First-principles data

According to optPBE-vdW, a neutral silver-site vacancy (V_Ag) (next to 4 Br and 2 Cl) in CsAgBr2Cl (I4/mmm, tetragonal) (30-atom cell, from the pure elements) (remark: doubtful) has an E_f of 1.5 eV.

According to HSE06+D3(BJ), W3VS4Se4 (P3m1, trigonal) has a DOS within ~0.4 eV of EF of 0.042 states/eV per atom, a spin polarisation near the Fermi level of 20.20 % and a maximum local spin moment of 1.131 μB.

At the OFR2 level, the (110) surface of Sc-Zr-Ru-Ir compound ScZrRuIr (F-43m, cubic) (11.4 Å film) (remark: doubtful: it includes the strain energy of another functional's geometry) shows a surface energy γ of 2.2 J m-2.

At the PET-MAD-S 1.6 (machine-learned potential) level, the (10-10) surface of Nb-Cu compound NbCu2 (P63/mmc, hexagonal) (8.4 Å film) shows a surface energy γ of 2.2 J m-2.